{"compound": "amorphous In-Ga-Zn oxide (In:Ga:Zn = 5:1:3)", "system": "O atom (bonded to 2 In and 1 Ga; to 3 In and 1 Ga without the defect; 2.78 Å from the defect) at an O vacancy with one H 2.5 Å away (charge -1; as H on metal; the missing O was bonded to 3 In and 1 Zn; the metals nearest to the vacant site are In at 1.6 Å, In at 1.8 Å, Zn at 2.7 Å, In at 2.7 Å and In at 3.3 Å)", "method": "r2SCAN", "remark": "not checked against measurements; a learned potential made the glass; metals trap two of the electrons, and in HSE06 such forms are almost never as stable as charge +1; without the cell's charged background, about 0.2 eV higher per unit of positive charge; with the core hole its sign may differ", "initial-state O 1s core-level shift (CLS) from the mean O binding energy in the defect-free film [eV]": -0.56, "change in the atom's initial-state O 1s binding energy on introducing the defect [eV]": -0.33}
{"compound": "reaction AlCl3* → AlCl2* + Cl* on Al-terminated γ-TiAl(110) precovered with 8.8 Cl per nm²", "system": "1.37 nm² cell", "method": "optB88-vdW//rev-vdW-DF2", "remark": "the same calculation in rev-vdW-DF2 missed its lab check on clean surfaces' barriers; the layer has a lower arrangement that the search missed; the surface itself rearranges; the layer rearranges into a higher form than its reference, and a lower one may exist; the search may have missed a lower arrangement of the layer; may include a further rebuilding of the surface; the layer is metastable; only an estimate, as no saddle converged", "transition-state energy referenced to the vapour-phase reactant [eV]": 0.60, "ΔETS relative to the clean surface (gas-phase reference for both) [eV]": 2.36}
{"compound": "α-cristobalite SiO2(101) with a single-silanol density of 4.9 nm⁻²", "system": "band of the Si-O stretch of OH bonded to Si (mixed with the motion of the slab's own bonds; bend of OH bonded to Si; the higher in wavenumber of 2 such; 4 modes per cell) at the reacting site after the step Zn-O-H* + HfCl4 → Zn-O-HfCl3* + HCl (earlier: ZnMe2 binds at O-H and loses Me as CH4, then H2O replaces the grafted group's Me with OH, releasing CH4), 1.6 nm² cell", "method": "rev-vdW-DF2", "remark": "such values missed their lab check in r2SCAN+rVV10; the product may have lower forms", "intensity-weighted average harmonic wavenumber [cm^-1]": 917}
{"compound": "decomposition of surface-bound Ta(CH3)3Cl2 to surface-bound Ta(CH3)3Cl and Cl on Si-terminated TaSi2(10-12) bearing an Cl precoverage of 7.9 per nm²", "system": "1.53 nm² cell", "method": "harmonic transition-state theory on optB88-vdW//rev-vdW-DF2", "remark": "the same calculation in rev-vdW-DF2 missed its lab check on clean surfaces' barriers; the surface itself rearranges; the layer rearranges into a lower form than its reference; the layer has a lower arrangement that the search missed; counts from the reactant's rearranged layer; the top may be too high, as its layer is in a higher form than the reactant's; may include a further rebuilding of the surface; no saddle was found on the path; may be too fast, as any rise to the separated fragments isn't counted", "lg(k_fwd/s⁻¹) at 200 °C": 2.1, "lg(k_fwd/s⁻¹) at 300 °C": 4.4, "lg(k_fwd/s⁻¹) at 400 °C": 6.0}